DFT results

* amorphous HfO2 with 6.7×10¹⁴ OH/cm², HfCl4 adsorbed on a full inhibitor layer of benzenethiol (bound by PhSH + OH* → C6H5S* + H2O; 4.2 per nm²), less one molecule per cell,, 1.19 nm² of surface per supercell: r2SCAN+rVV10 (remark: not checked against measurements; one patch of a glass that a learned potential made) molecular adsorption energy (negative if bound) -1.34 eV
* amorphous SiO2 with 4.1×10¹⁴ OH/cm², bis(ethylcyclopentadienyl)ruthenium adsorbed on a full inhibitor layer of trimethoxy(phenyl)silane (bound by SiPh(OMe)3 + H* → SiC8H11O2* + CH4O; 2.1 per nm²), less one molecule per cell,, 1.45 nm² of surface per supercell: optB88-vdW//r2SCAN+rVV10 (remark: not checked against measurements; one patch of a glass that a learned potential made; the reference layer relaxed to a lower form; the slab has a lower form) molecular adsorption energy (negative if bound) -1.27 eV
* amorphous Al2O3 with 7.2×10¹⁴ OH/cm², 3-hexyne adsorbed, 1.11 nm² of surface per supercell: HSE06-D3(BJ)//r2SCAN+rVV10 (remark: not checked against measurements; includes a surface proton's move; one patch of a glass that a learned potential made; the slab has a lower form) molecular adsorption energy (negative if bound) -0.88 eV
* pristine Cu(111), bis(ethylcyclopentadienyl)ruthenium adsorbed on a full inhibitor layer of 2,2,6,6-tetramethyl-3,5-heptanedione (enol) (bound by Hthd → C11H19O2* + ½ H2; 1.3 per nm²), 1.48 nm² of surface per supercell: optB88-vdW//r2SCAN+rVV10 (remark: not checked against measurements; the inhibitors move aside, over an unknown barrier) molecular adsorption energy (negative if bound) -1.03 eV